We ran r2SCAN+SOC on a neutral C vacancy (site 1 of 3) in HfZr4C5 (space group C2/m) (30-atom cell) and found that its N(E) within ~0.4 eV of E_F is 0.145 states/eV per atom.

We ran PBEsol on In2N4SSeTi8 (space group Imm2, no. 44) and found that its N(E) within ~0.4 eV of E_F is 0.507 states/eV per atom and its excess enthalpy over a mechanical mixture of P-6m2 Ti4InN2S and P-6m2 Ti4InN2Se is 5.676 meV atom⁻¹.